amorphous Si3N4, surface groups: 4.3 NH2/nm² + 4.3 NH/nm², reaction [C2H3O2]* + HfCp(OMe)3 → OMe* + [C2H3O2]Hf(C5H5)(OMe)2 (HfCp(OMe)3 = (cyclopentadienyl)trimethoxohafnium) at a full inhibitor layer of acetic acid (bound by AcOH + NH2* → C2H3O2* + NH3; 4.3 per nm²), cell footprint 1.16 nm² by HSE06-D3(BJ)//r2SCAN+rVV10 (remark: not checked against measurements; its edge-sharing tetrahedra may be unusually reactive; one patch of a glass that a learned potential made; the by-product is still bonded; the slab has a lower form) -> reaction energy from separated reactants to an intermediate with the byproduct still bound 0.31 eV
amorphous WO3 with 4.1 OH per nm² (a model of tungsten's native oxide), reaction O-H* + HfCl4 → O-HfCl3* + HCl at a full inhibitor layer of (dimethylamino)trimethylsilane (bound by SiMe3(NMe2) + H* → SiC3H9* + C2H7N; 2.7 per nm²), less one molecule per cell,, 1.46 nm² cell by rev-vdW-DF2//r2SCAN+rVV10 (remark: not checked against measurements; one patch of a glass that a learned potential made) -> reaction energy from the separated reactants to the separated products 0.34 eV
a-HfO2 slab with 6.7 surface OH per nm², reaction [C4H9S]* + HfCl4 → Cl* + [C4H9S]HfCl3 at a full inhibitor layer of butanethiol (bound by BuSH + OH* → C4H9S* + H2O; 3.3 per nm²), less one molecule per cell,, cell footprint 1.19 nm² by ωB97M-V//r2SCAN+rVV10 (remark: not checked against measurements; one patch of a glass that a learned potential made; the separated products may be too high) -> reaction energy from the separated reactants to the separated products 0.64 eV
CH3CCCCH2* dissociation to CH3CCCCH* + H* at the (110) surface of molybdenum by RPBE//rev-vdW-DF2 (remark: not checked against measurements) -> energy of reaction with all species adsorbed separately -0.56 eV
decomposition of surface-bound SiIOH to surface-bound OH and SiI on silicon-terminated tetragonal MoSi2(112) by r2SCAN+rVV10//rev-vdW-DF2 (remark: not checked against measurements; the surface itself rearranges) -> energy of reaction with all species adsorbed separately -0.28 eV
a-TiO2 slab with 4.1 surface OH per nm², reaction [C2H5O]* + Ru(tmm)(CO)3 → [C2H5O]Ru(tmm)(CO)2* + CO (Ru(tmm)(CO)3 = tricarbonyl(trimethylenemethane)ruthenium) at a full inhibitor layer of ethanol (bound by EtOH + OH* → C2H5O* + H2O; 4.1 per nm²), cell footprint 1.46 nm² by rev-vdW-DF2//r2SCAN+rVV10 (remark: not checked against measurements; one patch of a glass that a learned potential made; the separated products may be too high) -> reaction energy from the separated reactants to the separated products 0.91 eV
surface reaction RhCl(CO)2* + AlCl2* ⟶ Rh(CO)2* + AlCl3* on the Al/Rh-terminated RhAl(110) slab by rev-vdW-DF2 (remark: this method puts whole depositions too far uphill) -> energy of reaction with all species adsorbed separately -0.57 eV
SiH3Cl(ads) → SiH3(ads) + Cl(ads) on Si-terminated Mo3Si(110) by RPBE//rev-vdW-DF2 (remark: not checked against measurements) -> energy of reaction with all species adsorbed separately 0.23 eV
reaction Zr(N(CH3)2)2* → Zr(N(CH3)2)* + N(CH3)2* on Si-terminated ZrSi2(021) (axes c < a < b) by RPBE//rev-vdW-DF2 (remark: this method puts whole depositions too far uphill) -> energy of reaction with all species adsorbed separately -0.58 eV
bare rutile SnO2(110), etch step CHF3(g) → CF2 (near the surface, with no covalent bond to it) + F (on 1 Sn) + H (on 1 O) (CHF3 breaking its C-F bond), 1.29 nm² cell by rev-vdW-DF2//r2SCAN+rVV10 (remark: not checked against measurements; sensitive to the slab's thickness; the product is barely a minimum) -> ΔE (separated reactants → product) 0.14 eV
N2H4* dissociation to NH2NH* + H* at the (211) surface of iridium by optB88-vdW//rev-vdW-DF2 (remark: not checked against measurements) -> energy of reaction with all species adsorbed separately -0.48 eV
reaction iPr-amd* + HI* → HiPr-amd* + I* on Cu(111), HiPr-amd: N,N'-diisopropylacetamidine, iPr-amd: N,N'-diisopropylacetamidinate by r2SCAN+rVV10//rev-vdW-DF2 (remark: not checked against measurements) -> energy of reaction with all species adsorbed separately -1.89 eV
dissociation of adsorbed CH3CH2CH2 into adsorbed CH3CH2CH and H on Ni/Si-terminated NiSi(010) (b < a < c setting) by rev-vdW-DF2 (remark: not checked against measurements) -> energy of reaction with all species adsorbed separately -0.08 eV
reaction Ru(chd)(CO)3* + O* → Ru(CO)3* + cyclo[CH(O)CH2CH2CHCHCH]* on Ru(0001), chd: 1,3-cyclohexadiene by optB88-vdW//rev-vdW-DF2 (remark: this method puts whole depositions too far uphill) -> energy of reaction with all species adsorbed separately 0.18 eV
reaction NiCp(NO)* + O* → Ni(cyclo[CCHCHCHCH])(NO)* + OH* on Ni(111) by r2SCAN+rVV10//rev-vdW-DF2 (remark: this method puts whole depositions too far uphill; a ligand is bound by another atom than usual) -> energy of reaction with all species adsorbed separately -0.43 eV
mono-H-terminated Si(111), one H per top-layer Si, etch step (*Si)Ge(OH)3 → *Si(OH) + Ge(OH)2(g) (Ge(OH)2 leaving), simulation cell with a 1.15 nm² cross-section parallel to the surface by HSE06-D3(BJ)//r2SCAN+rVV10 (remark: not checked against measurements) -> reaction energy with the adsorbed products as the final state 0.14 eV
fluorinated α-Al2O3(0001), with 15.3 bridging F per nm², etch step *AlF3 + HF(g) → *AlF3-F + H (on 1 O) (HF splitting its H-F bond), 1.37 nm² cell by HSE06-D3(BJ)//r2SCAN+rVV10 (remark: not checked against measurements; a surface atom is also pulled from its site; the reacting atom has left the lattice) -> ΔE (separated reactants → product) 0.43 eV
reaction cod* → cyclo[CH2CH2CHCHCH2CHCHCH]* + H* on Rh(111), cod: 1,5-cyclooctadiene by optB88-vdW//rev-vdW-DF2 (remark: not checked against measurements) -> energy of reaction with all species adsorbed separately -0.54 eV
reaction Ru(acac)2(CO)* → Ru(acac)(CO)* + acac* on Ru/Si-terminated CsCl-type RuSi(110), acac: acetylacetonate by rev-vdW-DF2 (remark: this method puts whole depositions too far uphill) -> energy of reaction with all species adsorbed separately -0.33 eV
C2H6* dissociation to C2H5* + H* on the NiAl(110) surface exposing both Al and Ni by RPBE//rev-vdW-DF2 (remark: not checked against measurements) -> energy of reaction with all species adsorbed separately 0.99 eV
HCN* dissociation to CN* + H* on the CoAl(110) surface exposing both Al and Co by optB88-vdW//rev-vdW-DF2 (remark: not checked against measurements) -> energy of reaction with all species adsorbed separately -0.02 eV
bare Pt(111), reaction RuCpEt(CO)2 → C9H9O2Ru* + H* (by C-H scission; RuCpEt(CO)2 = dicarbonyl(cyclopentadienyl)(ethyl)ruthenium), 1.07 nm² cell by r2SCAN+rVV10 (remark: not checked against measurements; its electronic state is in doubt) -> ΔEr for forming the adsorbed products from the non-interacting reactants -2.66 eV
elementary step Si3H8* + * → SiH3SiHSiH3* + H* on C54-TiSi2(111) with Si termination by RPBE//rev-vdW-DF2 (remark: not checked against measurements) -> energy of reaction with all species adsorbed separately -0.49 eV
methylated a-SiO2 slab modeling SiOCH, bearing 2.8 Si-CH3 groups and 1.4 OH groups per nm², reaction Ru(chd)(CO)3 → Ru(chd)(CO)2* + CO (Ru(chd)(CO)3 = tricarbonyl(1,3-cyclohexadiene)ruthenium) at a full inhibitor layer of (dimethylamino)trimethylsilane (bound by SiMe3(NMe2) + H* → SiC3H9* + C2H7N; 0.7 per nm²), cell footprint 1.45 nm² by ωB97M-V//r2SCAN+rVV10 (remark: not checked against measurements; a product has no bond to the surface, and might desorb; one patch of a glass that a learned potential made; the slab may have a lower form) -> ΔEr for forming the adsorbed products from the non-interacting reactants 0.68 eV, reaction energy from the separated reactants to the separated products 0.90 eV